DFT results

- Ag2AlBSe4 (I-4): Boltzmann equation in r2SCAN mean κ_lat at T = 300 K obtained by solving the phonon Boltzmann equation with r2SCAN force constants 0.73 W/(m·K), r2SCAN BTE phonon thermal conductivity κph in the direction of poorest heat conduction at 300 K 0.61 W/(m·K), anisotropy factor κ_lat(max)/κ_lat(min) at T = 300 K from the BTE with the r2SCAN meta-GGA 1.31, r2SCAN BTE mode-averaged phonon linewidth normalized by frequency at 300 K 4.67 %, proportion of κL due to wave-like phonon tunnelling at 300 K (Boltzmann equation, r2SCAN) 22.06 %
- Sr2DyTaO6 (P21/c), temperature: 300: Boltzmann equation in r2SCAN mean κ_lat at T = 300 K obtained by solving the phonon Boltzmann equation with r2SCAN force constants 3.11 W/(m·K), r2SCAN BTE phonon thermal conductivity κph in the direction of poorest heat conduction at 300 K 2.94 W/(m·K), anisotropy factor κ_lat(max)/κ_lat(min) at T = 300 K from the BTE with the r2SCAN meta-GGA 1.09, mode-averaged phonon linewidth normalized by frequency at 300 K with the r2SCAN meta-GGA 3.2 %, r2SCAN coherence fraction κC/(κP + κC) at 300 K 16 %